Calculated properties

Eu-Pd-Tl compound Eu₂PdTl (space group P4/mmm, No. 123) by r²SCAN (remark: the magnetic order is undecided) => largest local moment 6.84 μ_B, magnetic polarization J 0.00 T, magnitude of the spin polarisation P at the Fermi energy 0.0 %, energy gain of the FM state over the most stable alternative spin configuration -1 meV per magnetic atom
KNi2Se3 (space group R-3m) by GGA-PBE => calculated band-gap energy 0.35 eV
NiFeOF3 (space group P21), transition: Néel by r²SCAN+U fit to orders => mean-field T_N from exchange constants fitted to magnetic orderings 659 K, θ_CW (fit to energies of magnetic configurations) -686 K, magnon bandwidth from energy mapping 77 meV, spin-wave speed c from a spin model fitted to the energies of magnetic orderings 19.7 km/s
CoNiSi (space group Pnma) by r²SCAN => B_0 210 GPa
silver iridium oxide AgIrO₃ (space group R3̄c, No. 167) by a learned potential, which relaxed it where DFT didn't => volume after relaxation with a machine-learning potential only 11.09 Å³ per atom, formation energy E_f from a purely MLIP-based relaxation -0.383 eV/atom, ML-predicted energy above hull at the ML-relaxed geometry 175 meV/atom
YCl₂F (space group P6₃/mmc, No. 194) by r²SCAN+rVV10 => calculated band-gap energy 4.91 eV
Ta-Pt-Zn compound TaPt₂Zn (space group I4/mmm, No. 139) by r²SCAN => enthalpy of formation -0.58 eV/atom
titanium iron boride TiFe₂B₂ (space group Pmm2, No. 25) by r²SCAN => mass density 6.05 g/cm³, E_compound − E_competing phases 77 meV/atom, energy of cohesion 5.87 eV/atom, density of states at the Fermi energy 0.37 per eV per atom